{"formula": "In2 Mg1 O6 Zn2", "sg": "R3m, #160", "xc": "optPBE-vdW", "remark": "doubtful", "harmonic mean of the directional hole effective masses [mₑ]": 1.723}